CrNi2Ir2 (Immm, No. 71) / r2SCAN / density of states at the Fermi level 1.18 per eV per atom
Zr3Ga7 (C2/m, No. 12) / r2SCAN / density of states at the Fermi level 0.39 per eV per atom
Hf2NiRu (P4/mmm, No. 123) / r2SCAN / density of states at the Fermi level 0.56 per eV per atom
Ti4InN (Cmcm, No. 63) / r2SCAN / density of states at the Fermi level 0.60 per eV per atom
AgAu7 (Fm-3m, No. 225) / r2SCAN / density of states at the Fermi level 0.26 per eV per atom
gallium(III) telluride (Ga2Te3) (Cm, No. 8) / r2SCAN+rVV10 / density of states at the Fermi level 0.24 per eV per atom
hafnium lead carbide MAX phase / r2SCAN / density of states at the Fermi level 0.36 per eV per atom
CrNbSe4 (P-6m2, No. 187) / r2SCAN+rVV10 / density of states at the Fermi level 0.29 per eV per atom
YMgZn2 (P63/mmc, No. 194) / r2SCAN / density of states at the Fermi level 0.27 per eV per atom
Mg4PdGa3 (P4/mmm, No. 123) / r2SCAN / density of states at the Fermi level 0.34 per eV per atom
Ba4GaBr3 (P2/c, No. 13) / r2SCAN+rVV10 / density of states at the Fermi level 0.49 per eV per atom
ZrRuB4 (Cmmm, No. 65) / r2SCAN / density of states at the Fermi level 0.25 per eV per atom
Yb2Ni12As7 (P-6, No. 174) / r2SCAN / density of states at the Fermi level 0.78 per eV per atom
La3Cu3Ga8 (Immm) / r2SCAN / density of states at the Fermi level 0.21 per eV per atom
Sr5Ge7 (P-62m, No. 189) / r2SCAN / density of states at the Fermi level 0.33 per eV per atom
HfV2H4 (I41/a, No. 88) / r2SCAN / density of states at the Fermi level 0.44 per eV per atom
Hg2ZnSe3 (Cc) / r2SCAN+rVV10 / density of states at the Fermi level 0.002 per eV per atom
Pd2SbO6 (P42/mnm) / r2SCAN / density of states at the Fermi level 0.20 per eV per atom
Ta7Mo (Pmmm, No. 47) / r2SCAN / density of states at the Fermi level 1.03 per eV per atom
tricobalt boride (Co3B) (Cmcm, No. 63) / r2SCAN / density of states at the Fermi level 0.80 per eV per atom
Ba2LaGeS5 (Cmc21, No. 36) / r2SCAN+rVV10 / density of states at the Fermi level 0.039 per eV per atom
Sc2ZrNiAu2Al3 (Amm2, No. 38) / r2SCAN / density of states at the Fermi level 0.56 per eV per atom
Nb2RuGa3 (P63/mmc, No. 194) / r2SCAN / density of states at the Fermi level 0.69 per eV per atom
Y2IrGa (P21/m, No. 11) / r2SCAN / density of states at the Fermi level 0.82 per eV per atom
Ba2Ge3 (Cmcm, No. 63) / r2SCAN / density of states at the Fermi level 0.56 per eV per atom
LaRhGa2Si (Imm2, No. 44) / r2SCAN / density of states at the Fermi level 0.43 per eV per atom
Sc2SnC (R-3m, No. 166) / r2SCAN / density of states at the Fermi level 0.37 per eV per atom
Sc2Rh4Ga3 (C2/m, No. 12) / r2SCAN / density of states at the Fermi level 0.25 per eV per atom
Mg4PtSn (C2/c) / r2SCAN / density of states at the Fermi level 0.33 per eV per atom
Ca3NiSn3 (C2/m, No. 12) / r2SCAN / density of states at the Fermi level 0.36 per eV per atom
LaNi3Si2 (P63/mmc) / r2SCAN / density of states at the Fermi level 0.60 per eV per atom
ScFe2In (Pmma, No. 51) / r2SCAN / density of states at the Fermi level 0.62 per eV per atom